r²SCAN+rVV10 run on Pt3Sn(111)/rutile-type TiO2(101) interface (remark: this method failed a lab check: a work of adhesion's change between two substrates) finished: work of separation = 0.87 J/m², work of adhesion (at most twice the metal's surface energy) = 0.87 J/m², contact angle = 119 degrees
r²SCAN+rVV10 run on orthorhombic Cu3Sn(100)/trigonal ZrS2(0001) (remark: this method failed a lab check: work of separation) finished: work of separation = 0.45 J/m²
r²SCAN+rVV10 run on Ni(111)/ε-TaN-type TaN(11−20) interface finished: work of separation = 2.95 J/m², work of adhesion (at most twice the metal's surface energy) = 2.95 J/m², contact angle = 79 degrees, spacing = 1.85 Å
r²SCAN+rVV10 run on orthorhombic Pd7Se4(100)/cubic YPt2(100) finished: work of separation = 3.50 J/m², shortest distance across = 2.62 Å, contact potential = 2.00 eV
r²SCAN+rVV10 run on F-43m CdSe(110) on Pm-3m BaSnO3(100) finished: work of separation = 0.95 J/m², shortest distance across = 2.29 Å, interface dipole = 1.24 eV
r²SCAN+rVV10 run on hexagonal Ti3Se4(10-10)/orthorhombic YScO3(110) (remark: this method failed a lab check: work of separation) finished: work of separation = 1.57 J/m²
r²SCAN+rVV10 run on Fm-3m MgS(100) on R-3m Sb2Te3(0001) finished: work of separation = 0.32 J/m², shortest distance across = 3.31 Å, interface dipole = 0.08 eV
r²SCAN+rVV10 run on hexagonal Pr(0001)/orthorhombic CrB(111) finished: work of separation = 3.26 J/m², shortest distance across = 2.54 Å, contact potential = -1.80 eV
r²SCAN+rVV10 run on rhombohedral PdCoO2(0001)/rhombohedral Bi2Te3(0001) (remark: this method failed a lab check: work of separation) finished: work of separation = 2.24 J/m²
r²SCAN+rVV10 run on tetragonal IrO2(101)/cubic Na(110) finished: work of separation = 2.09 J/m², shortest distance across = 2.20 Å, contact potential = 2.47 eV
r²SCAN+rVV10 run on trigonal TiSe2(0001)/hexagonal Sm(0001) finished: work of separation = 2.84 J/m², shortest distance across = 2.96 Å, contact potential = 2.23 eV
r²SCAN+rVV10 run on tetragonal Cu2ZnGeSe4(001)/cubic SrO(100) finished: work of separation = 0.64 J/m², shortest distance across = 1.90 Å, interface dipole = 1.26 eV
r²SCAN+rVV10 run on Cmcm ZrSi2(021) on P63/mmc Mg3BN3(10-10) (remark: this method failed a lab check: work of separation) finished: work of separation = 1.44 J/m²
r²SCAN+rVV10 run on hexagonal Ti2AlC(0001)/rhombohedral InF3(0001) (remark: this method failed a lab check: work of separation) finished: work of separation = 5.53 J/m²
r²SCAN+rVV10 run on Ibam Ti6Ge5(010) on P213 CoSi(110) finished: work of separation = 2.85 J/m², shortest distance across = 2.24 Å, contact potential = -1.12 eV
r²SCAN+rVV10 run on tetragonal SeO2(100)/tetragonal HfSiO4(110) finished: work of separation = 0.51 J/m², shortest distance across = 2.27 Å, interface dipole = -0.37 eV
r²SCAN+rVV10 run on cubic InP(110)/tetragonal CdSnAs2(110) finished: work of separation = 1.48 J/m², shortest distance across = 2.53 Å, interface dipole = 0.05 eV
r²SCAN+rVV10 run on Cu(001)/SnO2(110) interface (remark: this method failed a lab check: a work of adhesion's change between two substrates) finished: work of separation = 1.78 J/m², work of adhesion (at most twice the metal's surface energy) = 1.78 J/m², contact angle = 97 degrees
r²SCAN+rVV10 run on P-6m2 NbN(10-10) on P21/m Pt6Si5(001) finished: work of separation = 2.24 J/m², shortest distance across = 1.79 Å, contact potential = 0.23 eV
r²SCAN+rVV10 run on Al(111)/TiSi-terminated Ti5Si3(0001) interface (remark: this method failed its lab check) finished: work of separation = 2.58 J/m², work of adhesion (at most twice the metal's surface energy) = 2.06 J/m², contact angle = 0 degrees
r²SCAN+rVV10 run on cubic LiZn(100)/cubic Ac(100) finished: work of separation = 1.36 J/m², shortest distance across = 3.01 Å, contact potential = 0.69 eV
r²SCAN+rVV10 run on tetragonal AgYTe2(001)/orthorhombic Ba2ZnBi2(010) finished: work of separation = 0.68 J/m², shortest distance across = 3.27 Å, interface dipole = 1.10 eV
r²SCAN+rVV10 run on hexagonal SrIn2P2(0001)/trigonal Ge2Sb2Te5(0001) finished: work of separation = 1.01 J/m², shortest distance across = 3.28 Å, interface dipole = -0.02 eV
r²SCAN+rVV10 run on tetragonal MnPt(001)/tetragonal LaCuOSe(102) (remark: this method failed a lab check: work of separation) finished: work of separation = 1.69 J/m²